DFT results

When CsTlY2S4 (P-6m2) is calculated with r²SCAN+rVV10, the m$_h$ (∥ ab) is 1.6 m_0 and the hole effective mass along the c axis is 0.49 m_0.
We ran r2SCAN on KAg(SO4)2 (P-1) and found that its hole effective mass m$_h$* at 9° to the [110] axis is 2.4 m_0, its hole effective mass m$_h$* at 20° to the [1$\bar{1}$0] axis is 7.0 m_0 and its m$_h$* (12° from c) is 12 m_0.
When K2MgWO2(PO4)2 (P41212) is calculated with r2SCAN, the m$_h$ (∥ ab) is 26 m_0 and the hole effective mass along the c axis is 27 m_0.
We ran r²SCAN+rVV10 on SrCsSbBr$_6$ (#149) and found that its m$_h$ (∥ ab) is 17 m_0 and its hole effective mass along the c axis is 13 m_0.
We ran r²SCAN+rVV10 on BaLiRb$_2$Cl$_5$ (#36) and found that its hole effective mass along the b axis is 1.5 m_0, its hole effective mass along [100] is 6.5 m_0 and its hole effective mass along the c axis is 7.3 m_0.
When KNaAuP (P21/m) is calculated with r²SCAN+rVV10, the hole effective mass along the b axis is 0.73 m_0, the hole effective mass at 5° from the c* axis is 1.5 m_0 and the m$_h$ at 5° to [100] is 6.8 m_0.
When SnRbPS$_4$ (#11) is calculated with r²SCAN+rVV10, the m$_h$ at 6° to [100] is 0.55 m_0, the hole effective mass along the b axis is 1.4 m_0 and the hole effective mass at 6° from the c* axis is 5.8 m_0.
When Pu$_3$AlS$_6$ (#36) is calculated with r2SCAN, the hole effective mass along the c axis is 11 m_0.
We ran r2SCAN on Cs3Rb4KF8 (R-3m, rhombohedral) and found that its m$_h$ (∥ ab) is 3.5 m_0 and its hole effective mass along the c axis is 3.6 m_0.
We ran r2SCAN on Ag$_2$Sr$_2$SeSF$_2$ (#99) and found that its m$_h$ (∥ ab) is 0.71 m_0.
We ran r2SCAN on Sn$_2$MgF$_6$ (#14) and found that its hole effective mass at 2° from the c* axis is 1.5 m_0, its hole effective mass along the b axis is 7.7 m_0 and its m$_h$ at 2° to [100] is 13 m_0.
When C$_{15}$H$_{12}$AgF$_3$N$_4$O$_3$S (#2) is calculated with r²SCAN+rVV10, the hole effective mass at 13° from the c* axis is 3.3 m_0.
We ran r²SCAN+U on Mn$_2$Ca$_3$Si$_4$O$_{14}$ (#15) and found that its hole effective mass along the b axis is 8.4 m_0 and its hole effective mass along the c axis is 42 m_0.
We ran r²SCAN+U on SrFeO$_3$ (strontium ferrate(IV)) (#20) and found that its hole effective mass along the b axis is 1.1 m_0, its hole effective mass along [100] is 3.8 m_0 and its hole effective mass along the c axis is 4.0 m_0.
When InMgYS$_4$ (#74) is calculated with r2SCAN, the hole effective mass along the b axis is 0.87 m_0, the hole effective mass along the c axis is 1.1 m_0 and the hole effective mass along [100] is 1.5 m_0.
We ran r2SCAN on Pr$_3$GeO$_9$P (#14) and found that its hole effective mass m$_h$* at 12° to the [10$\bar{1}$] axis is 7.2 m_0, its hole effective mass m$_h$* at 8° to the [101] axis is 9.1 m_0 and its hole effective mass along the b axis is 18 m_0.
We ran r²SCAN+rVV10 on Ba2CaCl6 (Immm) and found that its hole effective mass along the b axis is 1.1 m_0, its hole effective mass along [100] is 1.9 m_0 and its hole effective mass along the c axis is 2.1 m_0.
We ran r2SCAN on AgBi2S3Cl (P21/m) and found that its m$_h$* (5° from c) is 0.58 m_0, its hole effective mass along the b axis is 0.76 m_0 and its effective hole mass along a direction tilted 5° from the normal to the b–c plane is 0.80 m_0.
We ran r²SCAN+rVV10 on C$_{15}$H$_{10}$BrClO$_3$S (#2) and found that its m$_h$ at 2° to [100] is 2.0 m_0 and its hole effective mass m$_h$* at 14° to the [1$\bar{1}$$\bar{1}$] axis is 24 m_0.
When gamma-lithium beryllium silicate is calculated with r2SCAN, the hole effective mass along [100] is 1.9 m_0, the hole effective mass along the c axis is 2.9 m_0 and the hole effective mass along the b axis is 4.4 m_0.
When C$_{12}$H$_{26}$Cl$_2$N$_2$O$_2$ (#2) is calculated with r²SCAN+rVV10, the effective hole mass along a direction tilted 16° from the normal to the b–c plane is 3.7 m_0, the effective mass of holes at 10° to the b-axis is 11 m_0 and the hole effective mass at 3° from the c* axis is 30 m_0.
We ran r2SCAN on RhPbCsF$_6$ (#74) and found that its hole effective mass along [100] is 1.9 m_0, its hole effective mass along the c axis is 2.2 m_0 and its hole effective mass along the b axis is 2.4 m_0.
We ran r²SCAN+rVV10 on AlPS$_4$ (aluminum thiophosphate) (#23) and found that its hole effective mass along the b axis is 1.5 m_0, its hole effective mass along [100] is 1.7 m_0 and its hole effective mass along the c axis is 4.0 m_0.
We ran r2SCAN on CsLaP4O12 (P21) and found that its hole effective mass along the b axis is 11 m_0 and its m$_h$ at 4° to [100] is 28 m_0.
We ran r²SCAN+U on FeMoO4Cl (P4/nmm) and found that its m$_h$ (∥ ab) is 5.4 m_0 and its hole effective mass along the c axis is 7.3 m_0.
We ran r2SCAN on NpHgSr$_2$O$_6$ (#12) and found that its hole effective mass along the b axis is 1.8 m_0 and its hole effective mass along the c axis is 2.4 m_0.
When BaPdS2 (Cmcm) is calculated with r²SCAN+rVV10, the hole effective mass along the c axis is 0.51 m_0 and the hole effective mass along [100] is 4.5 m_0.
We ran r2SCAN on Mg(HSeO$_3$)$_2$ (magnesium hydrogen selenite) (#14) and found that its hole effective mass along the b axis is 4.6 m_0, its effective hole mass along a direction tilted 12° from the normal to the b–c plane is 9.1 m_0 and its m$_h$* (12° from c) is 26 m_0.
We ran r²SCAN+rVV10 on CsLi2TlBr6 (P1) and found that its hole effective mass m$_h$* at 2° to the [110] axis is 1.7 m_0, its hole effective mass at 3° from the c* axis is 5.2 m_0 and its hole effective mass m$_h$* at 2° to the [1$\bar{1}$0] axis is 5.9 m_0.
We ran r²SCAN+rVV10 on C$_9$H$_{12}$N$_4$O$_2$S (#12) and found that its hole effective mass at 3° from the c* axis is 16 m_0 and its hole effective mass along the b axis is 41 m_0.
We ran r2SCAN on Sn3O4 (P42/mbc) and found that its m$_h$ (∥ ab) is 1.5 m_0 and its hole effective mass along the c axis is 1.4 m_0.
We ran r2SCAN on NpHgGe$_2$O$_8$ (#12) and found that its hole effective mass along the b axis is 2.5 m_0, its m$_h$ at 2° to [100] is 3.0 m_0 and its hole effective mass at 2° from the c* axis is 18 m_0.